{"formula": "BiInO2", "sg": "R-3m, no. 166", "xc": "OFR2", "N(E) within ~0.4 eV of EF [states/eV per atom]": 0.137}
{"formula": "AsMnSe4", "case": "neutral vacant Mn site in a sheet, 36 atoms per supercell", "xc": "r2SCAN", "out-of-plane distance between the outermost atoms [Å]": 3.000, "avg. 1NN radial relaxation around the defect (+ outward, − inward) [Å]": 0.154, "maximum host-atom displacement [Å]": 0.251}